Within DFT-r2SCAN, K2PdBr4 in P4/mmm (+3% uniaxial strain along [001], other dimensions held) is found to have an energy relative to the unstrained cell of 1.770 meV/atom and a uniaxial stress, positive in tension of 0.604 GPa.
Within GFN1-xTB (tight binding), Cu (+0.8% (001) biaxial strain) is found to have an energy relative to the unstrained cell of 0.249 meV/atom and a mean in-plane stress, positive in tension of 0.351 GPa.
trigonal AlBPSb in #156 (+0.8% [0001] uniaxial strain) was studied in MACE-MPA-0 (machine-learned potential), where its energy relative to the unstrained cell equals 0.591 meV/atom and its uniaxial stress, positive in tension equals 1.185 GPa.
Within Vashishta (force field), InP (+0.75% [001] uniaxial strain) is found to have an energy relative to the unstrained cell of 0.272 meV/atom and a uniaxial stress, positive in tension of 0.464 GPa.
Within Stillinger-Weber (force field), CdTe (+1.5% (111) biaxial strain) is found to have an energy relative to the unstrained cell of 2.729 meV/atom and a mean in-plane stress, positive in tension of 0.832 GPa.
Within DFT (LDA), tetragonal Al₃BN₂P₂ in #115 (+0.8% [001] uniaxial strain) is found to have an energy relative to the unstrained cell of 0.347 meV/atom and a uniaxial stress, positive in tension of 1.148 GPa.
Within vdW-DF-cx, zinc-blende CdSe in F-43m (+0.8% biaxial strain in the (001) plane) is found to have an energy relative to the unstrained cell of 0.351 meV/atom and a mean in-plane stress, positive in tension of 0.290 GPa.
Within PET-MAD-S 1.6 (machine-learned potential), rhombohedral NaTlO₂ in #166 (-3% (0001) biaxial strain) is found to have an energy relative to the unstrained cell of 17.50 meV/atom and a mean in-plane stress, positive in tension of -7.134 GPa.
WC-type MoP (+1.5% [11̄00] uniaxial strain) was studied in PET-OMAD-S (machine-learned potential), where its energy relative to the unstrained cell equals 1.982 meV/atom and its uniaxial stress, positive in tension equals 2.980 GPa.
Within spline MEAM (force field), body-centered cubic Ta (under biaxial strain of +1% in the (001) plane, other dimensions fixed) is found to have an energy relative to the unstrained cell of 5.340 meV/atom and a mean in-plane stress, positive in tension of 4.499 GPa.
D022 NbAl₃ in #139 (+2% [110] uniaxial strain) was studied in PET-MAD-S 1.6 (machine-learned potential), where its energy relative to the unstrained cell equals 5.304 meV/atom and its uniaxial stress, positive in tension equals 5.243 GPa.
Within GFN1-xTB (tight binding), 2H graphite (C) (+1.2% (0001) biaxial strain) is found to have an energy relative to the unstrained cell of 11.14 meV/atom and a mean in-plane stress, positive in tension of 16.93 GPa.